Calculated properties

At the revTPSS level, cubic HfCoSi (space group F-43m, no. 216) (under biaxial strain of -2.25% in the (110) plane) shows a mean density of states in a window of roughly ±0.2 eV centred on E_F of 1.259 states/eV per atom, an average Fermi velocity of 1.835 10⁵ m/s, a spin polarization ratio near the Fermi energy of -30.76 % and a largest local magnetic moment (spin contribution) of 0.481 μ_B.